{"formula": "O-site N in amorphous In-Ga mixed oxide ([In]:[Ga] = 1:5)", "case": "site: O, original coordination: 2 Ga (1.82, 1.85 Å) + 1 In (2.13 Å), Fermi level: CBM, reference states: ½N2 and ½O2", "xc": "HSE06", "remark": "a learned potential made the glass; not checked against measurements, and a related check on crystals missed; one site in one model", "charged-state formation energy (q = +1) [eV]": 6.23, "charged-state formation energy (q = -1) [eV]": 3.60}
{"formula": "amorphous TiO2 with 4.1 OH per nm²", "case": "reaction Mo(NtBu)2(NMe2)2 → Mo(NtBu)2(NMe2)* + NMe2* (Mo(NtBu)2(NMe2)2 = bis(tert-butylimido)bis(dimethylamido)molybdenum), 1.46 nm² cell, gas at 10 Pa", "xc": "transition-state theory on r²SCAN+rVV10", "remark": "this method missed its lab check on sticking probabilities; a higher saddle may lie on the way; a lower path may exist; one patch of a glass that a learned potential made; the saddle covers only part of the step; the saddle may be that of another motion; with estimated vibrations", "base-10 logarithm of the Arrhenius A factor for reaction from the adsorbed precursor state in s⁻¹ at 250 °C": 14.9, "base-10 logarithm of the unimolecular rate constant from the adsorbed state in s⁻¹ at 250 °C": 11.6}
{"formula": "a-SiO2 with a surface OH coverage of 4.1 per nm²", "case": "reaction [C5H13O2Si]* + Ru(chd)(CO)3 → [C5H13O2Si]Ru(chd)(CO)2* + CO (Ru(chd)(CO)3 = tricarbonyl(1,3-cyclohexadiene)ruthenium) at a full inhibitor layer of trimethoxy(propyl)silane (bound by Si(nPr)(OMe)3 + H* → SiC5H13O2* + CH4O; 2.8 per nm²), at a gas pressure of 10 Pa, in a 1.45 nm² simulation cell", "xc": "transition-state theory on r²SCAN+rVV10", "remark": "not checked against measurements; an unconfirmed saddle; one patch of a glass that a learned potential made; the slab has a lower form; with estimated vibrations", "Arrhenius activation energy of the surface reaction starting from the adsorbed state at 250 °C [eV]": 1.99, "base-10 logarithm of the Arrhenius A factor for reaction from the adsorbed precursor state in s⁻¹ at 250 °C": 13.9, "base-10 logarithm of the unimolecular rate constant from the adsorbed state in s⁻¹ at 250 °C": -5.3, "common logarithm of the rate coefficient for the reverse process (per second) at 250 °C": 8.3, "log10 of the fraction of impinging molecules that react at 250 °C": -18.6}
{"formula": "the reaction SiCl2I* → SiCl2* + I* on Si-terminated MnP-type RhSi(011) (axes b < a < c)", "xc": "harmonic transition-state theory on RPBE//rev-vdW-DF2", "log10 of the forward rate coefficient in s⁻¹ at 200 °C": 12.0, "log10 of the forward rate coefficient in s⁻¹ at 300 °C": 12.0, "log10 of the forward rate coefficient in s⁻¹ at 400 °C": 12.1, "log10 of the reverse rate constant in s⁻¹ at 300 °C, per site at unit coverages": 8.0}
{"formula": "amorphous phase of InGaZnO4 (270 K/ps quench)", "case": "Ga atom (bonded to 4 O; 1.70 Å from the defect) at an O vacancy (charge +2; the missing O was bonded to 1 In, 1 Ga and 1 Zn; nearest metals Ga at 1.7 Å, Zn at 2.4 Å, In at 2.9 Å, Zn at 3.1 Å and In at 3.6 Å)", "xc": "r2SCAN", "remark": "such values missed their lab check; a learned potential made the glass; the structure isn't a minimum in HSE06", "⁷¹Ga QCC (C_Q) [MHz]": 19.3, "quadrupolar asymmetry parameter η_Q": 0.29}
{"formula": "two-atom system of uncharged Cd and Os in free space", "case": "lowest electronic state obtained, classical binary collision, repulsive part of the potential only, energy in the centre-of-mass frame", "xc": "scalar-relativistic PBE0", "remark": "not checked against measurements", "momentum-transfer cross section at 100 eV [Å²]": 5.44, "momentum-transfer cross section at 300 eV [Å²]": 3.52, "momentum-transfer cross section at 1000 eV [Å²]": 2.05, "momentum-transfer cross section at 3000 eV [Å²]": 1.17}
{"formula": "amorphous ternary oxide containing indium and zinc in a mole ratio of 1 to 3", "case": "O atom (bonded to 4 Zn at 1.92 to 2.02 Å), melt-quench model no. 1, without defects", "xc": "LAK on r²SCAN geometries", "remark": "such values missed their lab check; a learned potential made the glass", "¹⁷O quadrupolar coupling constant C_Q [MHz]": 1.89}
{"formula": "carbon-doped oxide (SiCOH) with two CH3 for every three Si (amorphous Si27C18O45H54 model)", "case": "reaction Si-CH3 + HCl → Si-Cl + CH4 of one molecule with one Si-CH3 bond, one site picked for a low-lying TS, d(Si–C) = 1.84 Å, attacked Si bound to 3 O + 1 C, leaving C to 3 H + 1 Si, ∠Si–C–X = 109°, 112°, 112°", "xc": "rev-vdW-DF2 on r²SCAN+rVV10 geometries", "remark": "barely checked against measurements; the glass is a bond-switching model; probably about 0.2 eV too low, to judge by coupled cluster on molecules", "TS energy (relative to the isolated molecule and bare glass) [eV]": 1.28, "E_a (from the molecule's lowest state next to the bond) [eV]": 1.64}
{"formula": "monoclinic ZrO2, space group P21/c, doped with calcium (6.25% of cation sites) and containing 3.12% compensating oxygen vacancies", "case": "0 GPa, Zr30Ca2O62 quasirandom supercell, single configuration", "xc": "LDA", "remark": "not checked against measurements", "smallest pseudocubic lattice constant [Å]": 5.119, "intermediate pseudocubic lattice parameter [Å]": 5.155, "pseudocubic long-axis length [Å]": 5.276}
{"formula": "surface decomposition of SiHBr3* to SiHBr2* + Br* on the Si termination of tetragonal-phase MoSi2(112)", "xc": "harmonic transition-state theory on optB88-vdW//rev-vdW-DF2", "remark": "the same calculation in rev-vdW-DF2 missed its lab check on barriers", "log10 of the forward rate coefficient in s⁻¹ at 200 °C": 8.1, "log10 of the forward rate coefficient in s⁻¹ at 300 °C": 8.9, "log10 of the forward rate coefficient in s⁻¹ at 400 °C": 9.4, "log10 of the reverse rate constant in s⁻¹ at 300 °C, per site at unit coverages": -3.9, "log10 of the fraction of gas-phase collisions with the surface that lead to reaction at 300 °C": -2.9}
{"formula": "In-Ga-Zn oxide (amorphous, 1:1:4 metal atomic ratio)", "case": "In atom (bonded to 5 O at 2.05 to 2.24 Å), melt-quench model no. 1, without defects", "xc": "r2SCAN", "remark": "such values missed their lab check, which had only other elements; a learned potential made the glass", "QCC C_Q for In-115 [MHz]": 327, "quadrupolar asymmetry parameter η_Q": 0.61}
{"formula": "hydroxylated α-Al2O3(0001), with 15.3 bridging OH per nm²", "case": "band of the O-H stretch of hydrogen-bonded OH bonded to two Al and Hf (2 modes per cell) at the reacting site after the step O-H* + HfI4 → O-HfI3* + HI, 1.4 nm² cell", "xc": "PBEsol", "remark": "the product may have lower forms", "average length of the bonds undergoing the stretching vibration [Å]": 1.004}
{"formula": "Mo (110), bare", "case": "reaction [C5H4N]* + Mo(CO)6 → [C5H4N]Mo(CO)5* + CO at a full inhibitor layer of pyridine (bound by pyridine → C5H4N* + ½ H2; 4.6 per nm²), at a gas pressure of 10 Pa, in a 1.54 nm² simulation cell", "xc": "transition-state theory on r²SCAN+rVV10", "remark": "not checked against measurements; a higher saddle may lie on the way; from a constrained structure, not a true saddle; with estimated vibrations", "log10(r_net / s⁻¹) per site at 150 °C, competing reactions neglected": -36.4, "log10(r_net / s⁻¹) per site at 250 °C, competing reactions neglected": -30.1, "log10(r_net / s⁻¹) per site at 350 °C, competing reactions neglected": -25.9}
{"formula": "Al3Ni5", "sg": "Cmmm, #65", "case": "single Ni self-diffusion hop by the vacancy mechanism, 4e → 4h migration on the Ni sublattice, jump length 2.64 Å, Δr = (0.03, -0.25, 0.5) in reduced coordinates, lattice parameter a smaller than b", "xc": "PBEsol", "remark": "not checked against measurements", "saddle-point energy relative to the initial state [eV]": 1.98, "reverse migration barrier [eV]": 1.81}
{"formula": "vapor-phase elimination of atomic F from IrFCl to give IrCl", "xc": "PBE0-D3(BJ)//ωB97X-D3(BJ)", "remark": "not checked against measurements", "bond dissociation energy at 0 K [eV]": 4.60}
{"formula": "bare AlN(10-10)", "case": "C atom (in C2H6Al; bonded to 3 H and Al, and to Al of the surface) of reacted AlMe3 (split into C2H6Al (on Al and N) and CH3 (on Al)), coverage 1.08 per nm²", "xc": "HSE06 ΔSCF on r²SCAN+rVV10 geometries", "remark": "not checked against measurements; other products may be lower", "C 1s core-level shift with respect to C bound to 3 H and Al in gaseous TMA [eV]": -0.52}